Simulation summary

bcc Li by PBEsol (remark: not checked against measurements) -> electron-phonon coupling constant λ 0.456, transport electron-phonon coupling constant λ_tr 0.542, logarithmic average phonon energy ω_log 15.5 meV; vs observed: Li (phase not stated): electron–phonon coupling constant = 0.45 (point-contact (transport-like) lambda, free-electron model, point-contact spectroscopy)
Mg (I4/mmm) by r2SCAN (remark: not checked against measurements; in this method it relaxed into a higher symmetry; the lattice has imaginary phonons at 295 K in one or more functionals) -> electron-phonon coupling constant λ 0.276, transport electron-phonon coupling constant λ_tr (along a) 0.231, transport electron-phonon coupling constant λ_tr (along c) 0.231, logarithmic average phonon energy ω_log 19.4 meV; vs observed: Mg (hcp, P63/mmc): electron–phonon coupling constant = 0.29 (tunnelling, proximity tunnel effect)
Li2PtIn (#216) by RPBE (remark: not checked against measurements) -> electron-phonon coupling constant λ 0.426, transport electron-phonon coupling constant λ_tr 0.430, logarithmic average phonon energy ω_log 8.95 meV
Al8Mo3 (#12) by RPBE (remark: not checked against measurements; it has a gap in HSE06, so may be no metal) -> electron-phonon coupling constant λ 0.0668, transport electron-phonon coupling constant λ_tr (xx, along a) 0.0571, transport electron-phonon coupling constant λ_tr (yy, along b) 0.0546, transport electron-phonon coupling constant λ_tr (zz) 0.0545, logarithmic average phonon energy ω_log 27.2 meV
YNi4B (#191) by r²SCAN with spin–orbit coupling (remark: not checked against measurements) -> electron-phonon coupling constant λ 0.230, transport electron-phonon coupling constant λ_tr (along a) 0.219, transport electron-phonon coupling constant λ_tr (along c) 0.224, logarithmic average phonon energy ω_log 19.3 meV
YNi2Si2 (I4/mmm) by PBEsol (remark: not checked against measurements) -> electron-phonon coupling constant λ 0.420, transport electron-phonon coupling constant λ_tr (along a) 0.474, transport electron-phonon coupling constant λ_tr (along c) 0.471, logarithmic average phonon energy ω_log 21.1 meV
Li2AgAl (#216) by r²SCAN with spin–orbit coupling (remark: not checked against measurements) -> electron-phonon coupling constant λ 0.371, transport electron-phonon coupling constant λ_tr 0.375, logarithmic average phonon energy ω_log 19.5 meV
ScNi (#221) by PBEsol (remark: not checked against measurements) -> electron-phonon coupling constant λ 0.262, transport electron-phonon coupling constant λ_tr 0.308, logarithmic average phonon energy ω_log 15.3 meV
C15 ZrMo2 (#227) by PBEsol (remark: not checked against measurements) -> electron-phonon coupling constant λ 0.290, transport electron-phonon coupling constant λ_tr 0.296, logarithmic average phonon energy ω_log 18.7 meV
LaNi2Si (#166) by r2SCAN (remark: not checked against measurements) -> electron-phonon coupling constant λ 0.359, transport electron-phonon coupling constant λ_tr (along a) 0.343, transport electron-phonon coupling constant λ_tr (along c) 0.426, logarithmic average phonon energy ω_log 14.3 meV
LiC6 (#191) by PBEsol (remark: not checked against measurements) -> electron-phonon coupling constant λ 0.320, transport electron-phonon coupling constant λ_tr (along a) 0.332, transport electron-phonon coupling constant λ_tr (along c) 0.347, logarithmic average phonon energy ω_log 87.5 meV
LuPd2Si2 (#139) by r2SCAN (remark: not checked against measurements) -> electron-phonon coupling constant λ 0.419, transport electron-phonon coupling constant λ_tr (along a) 0.474, transport electron-phonon coupling constant λ_tr (along c) 0.420, logarithmic average phonon energy ω_log 15.0 meV
Heusler Rh2CuSn (#225) by r²SCAN with spin–orbit coupling (remark: not checked against measurements) -> electron-phonon coupling constant λ 0.104, transport electron-phonon coupling constant λ_tr 0.111, logarithmic average phonon energy ω_log 13.0 meV
CsCl-type RuSi (Pm-3m) by r²SCAN with spin–orbit coupling (remark: not checked against measurements) -> electron-phonon coupling constant λ 0.149, transport electron-phonon coupling constant λ_tr 0.148, logarithmic average phonon energy ω_log 19.6 meV
B2 MgAg (Pm-3m) by r2SCAN (remark: not checked against measurements) -> electron-phonon coupling constant λ 0.234, transport electron-phonon coupling constant λ_tr 0.246, logarithmic average phonon energy ω_log 12.7 meV
Heusler Cu2HfAl (Fm-3m) by PBEsol (remark: not checked against measurements) -> electron-phonon coupling constant λ 0.331, transport electron-phonon coupling constant λ_tr 0.380, logarithmic average phonon energy ω_log 12.0 meV
LuRu (#221) by r2SCAN (remark: not checked against measurements) -> electron-phonon coupling constant λ 0.361, transport electron-phonon coupling constant λ_tr 0.337, logarithmic average phonon energy ω_log 12.9 meV
beta-LiAl by r2SCAN (remark: not checked against measurements) -> electron-phonon coupling constant λ 0.224, transport electron-phonon coupling constant λ_tr 0.253, logarithmic average phonon energy ω_log 21.4 meV
Au3In (#59), axes labelled so that a is shorter than b by RPBE (remark: not checked against measurements) -> electron-phonon coupling constant λ 0.680, transport electron-phonon coupling constant λ_tr (along a) 0.728, transport electron-phonon coupling constant λ_tr (along b) 0.771, transport electron-phonon coupling constant λ_tr (along c) 0.698, logarithmic average phonon energy ω_log 4.97 meV
SnP (I4mm) by r²SCAN with spin–orbit coupling (remark: not checked against measurements) -> electron-phonon coupling constant λ 0.373, transport electron-phonon coupling constant λ_tr (along a) 0.439, transport electron-phonon coupling constant λ_tr (along c) 0.369, logarithmic average phonon energy ω_log 18.0 meV
Mg2Cu (#70), a < b < c axis setting by RPBE (remark: not checked against measurements) -> electron-phonon coupling constant λ 0.201, transport electron-phonon coupling constant λ_tr (along a) 0.186, transport electron-phonon coupling constant λ_tr (along b) 0.192, transport electron-phonon coupling constant λ_tr (along c) 0.186, logarithmic average phonon energy ω_log 17.5 meV
β-ZrSi (Cmcm) by RPBE (remark: not checked against measurements) -> electron-phonon coupling constant λ 0.160, transport electron-phonon coupling constant λ_tr (along a) 0.153, transport electron-phonon coupling constant λ_tr (along b) 0.161, transport electron-phonon coupling constant λ_tr (along c) 0.159, logarithmic average phonon energy ω_log 24.2 meV
Heusler LuCu2In by r²SCAN with spin–orbit coupling (remark: not checked against measurements) -> electron-phonon coupling constant λ 0.327, transport electron-phonon coupling constant λ_tr 0.352, logarithmic average phonon energy ω_log 10.9 meV
hexagonal close-packed Os by r²SCAN with spin–orbit coupling (remark: not checked against measurements) -> electron-phonon coupling constant λ 0.433, transport electron-phonon coupling constant λ_tr (along a) 0.510, transport electron-phonon coupling constant λ_tr (along c) 0.472, logarithmic average phonon energy ω_log 19.8 meV; vs observed: electron–phonon coupling constant = 0.39 (by McMillan's formula)
half-Heusler NiZnSb by r2SCAN (remark: not checked against measurements) -> electron-phonon coupling constant λ 0.320, transport electron-phonon coupling constant λ_tr 0.315, logarithmic average phonon energy ω_log 14.3 meV